First-principles data

Li2RbH3 [Immm]
functional: PET-MAD-S 1.6 (machine-learned potential)
volume: 13.0 A^3/atom

Tl2H2I3Br [Fmm2]
functional: DFT-PBEsol
volume: 30.6 A^3/atom